Crystal; Space group; Case; Theory; Result
Co6ZrSiGe5; P-6m2; -; DFT-PBE; V/N 13 Å³/atom
baddeleyite-type hafnium(IV) oxide; -; -0.75% biaxial strain in the (001) plane; PET-MAD-S 1.6+D3(BJ) (machine-learned potential); "ΔE vs. the undeformed cell 1.784 meV atom⁻¹; direction-averaged in-plane stress σip (positive for tension) -3.270 GPa"